Compound & Theory & Remark & per-path rate constant for hopping along the foot of the step at 25 °C [s⁻¹] & per-path rate constant for hopping along the foot of the step at 100 °C [s⁻¹] & per-path rate constant for hopping along the foot of the step at 250 °C [s⁻¹] & per-path rate constant for hopping along the foot of the step at 400 °C [s⁻¹] \\
\hline
a single Hf adatom at a close-packed step of Pt(100) & transition-state theory on RPBE with r²SCAN+rVV10's prefactor & the same calculation in r2SCAN+rVV10 missed its lab check on barriers; the adatom is metastable, as it's lower once it enters or rearranges the surface & 0.066 & 37 & 50000 & 2.7e+06 \\
a single Pd adatom at an A step (with a square microfacet) of Al(111) & transition-state theory on RPBE with r²SCAN+rVV10's prefactor & the same calculation in r2SCAN+rVV10 missed its lab check on barriers; the adatom is metastable, as it's lower once it enters or rearranges the surface & 1900 & 140000 & 1.8e+07 & 2.7e+08 \\